PbSb2O6 (P-31m) | the study of doping limits (r²SCAN, against HSE06's band edges) | n-type doping limit below the conduction band minimum -0.22 eV | p-type dopability limit above the valence band edge 0.13 eV
cesium zinc oxide (Cs2Zn2O3) (C2/m) | the study of doping limits (r²SCAN, against HSE06's band edges) | n-type doping limit below the conduction band minimum -0.04 eV | p-type dopability limit above the valence band edge 0.41 eV
spinel ZnGa2O4 | the study of doping limits (r²SCAN, against HSE06's band edges) | n-type doping limit below the conduction band minimum -0.50 eV | p-type dopability limit above the valence band edge 2.05 eV
Sr3InP3 (Pnma) | the study of doping limits (r²SCAN+rVV10, against HSE06's band edges) | n-type doping limit below the conduction band minimum -0.29 eV | p-type dopability limit above the valence band edge 0.07 eV